hybrid DFT (HSE06) predicts that Ca7RhN6 (Ibam) has a calculated min. direct gap of 1.31 eV.